According to r²SCAN+rVV10, C10H10N2O2 (space group P21/c) has a H–O nearest-neighbor distance of 1.00 Å, a C–H nearest-neighbor distance of 1.08 Å, a C–N nearest-neighbor distance of 1.33 Å and a C–O nearest-neighbor distance of 1.36 Å.
At the r2SCAN meta-GGA level, Ca4Cd3In (space group I4/mmm, tetragonal) shows a Ca–Cd nearest-neighbor distance of 3.30 Å and a Ca–In nearest-neighbor distance of 3.31 Å.
According to r2SCAN meta-GGA, Fr2(HF2)F2 (space group P4/mmm, tetragonal) has a H–F nearest-neighbor distance of 1.13 Å, a shortest F–F distance of 1.98 Å and a Fr–F nearest-neighbor distance of 3.00 Å.
According to r2SCAN meta-GGA, Y2PtSn2 (space group C2/m, monoclinic) has a Pt–Sn nearest-neighbor distance of 2.68 Å and an Y–Pt nearest-neighbor distance of 3.05 Å.
At the r2SCAN meta-GGA level, CaYAg3 (space group Cmcm) shows a shortest Ag–Ag distance of 2.67 Å, a Ca–Ag nearest-neighbor distance of 3.06 Å and an Y–Ag nearest-neighbor distance of 3.21 Å.
According to r2SCAN meta-GGA, Ti2FeAu (space group P4/mmm, tetragonal) has a Ti–Fe nearest-neighbor distance of 2.60 Å and a Ti–Au nearest-neighbor distance of 2.83 Å.
According to r2SCAN meta-GGA, Rb2Cu3InF12 (space group C2/m, monoclinic) has a Cu–F nearest-neighbor distance of 1.89 Å, an In–F nearest-neighbor distance of 2.03 Å and a Rb–F nearest-neighbor distance of 2.90 Å.
At the r2SCAN meta-GGA level, Ru2HfIn (space group P4/mmm) shows a Ru–Hf nearest-neighbor distance of 2.77 Å and a Ru–In nearest-neighbor distance of 2.80 Å.
According to r²SCAN+U, Rb3CrF7 (space group P4/mbm) has a Cr–F nearest-neighbor distance of 1.81 Å and a Rb–F nearest-neighbor distance of 2.78 Å.
According to r²SCAN+U, α-sodium ferrite has a Fe–O nearest-neighbor distance of 2.06 Å and a Na–O nearest-neighbor distance of 2.36 Å.
At the r2SCAN meta-GGA level, Ba9Ta2(N3)N9 (space group P-1) shows a shortest N–N distance of 1.18 Å, a Ta–N nearest-neighbor distance of 1.93 Å and a Ba–N nearest-neighbor distance of 2.52 Å.
According to r²SCAN+rVV10, KYb(C2O4)2·4H2O (space group C2/c, monoclinic) has a H–O nearest-neighbor distance of 0.97 Å, a C–O nearest-neighbor distance of 1.25 Å, an Yb–O nearest-neighbor distance of 2.30 Å and a K–O nearest-neighbor distance of 2.75 Å.
According to r2SCAN meta-GGA, La5Sc (space group Cmmm) has a La–Sc nearest-neighbor distance of 3.67 Å and a shortest La–La distance of 3.68 Å.
At the r2SCAN meta-GGA level, LaPdAuIn2 (space group P4/nmm, tetragonal) shows a Pd–In nearest-neighbor distance of 2.64 Å, an Au–In nearest-neighbor distance of 2.67 Å and a La–Pd nearest-neighbor distance of 3.51 Å.
According to r2SCAN meta-GGA, Ra3Cu2H8 (space group R-3m) has a Cu–H nearest-neighbor distance of 1.62 Å and a Ra–H nearest-neighbor distance of 2.82 Å.
According to r2SCAN meta-GGA, NbNiAl (space group Amm2, orthorhombic) has a shortest Ni–Ni distance of 2.38 Å, a Ni–Al nearest-neighbor distance of 2.40 Å and a Nb–Ni nearest-neighbor distance of 2.79 Å.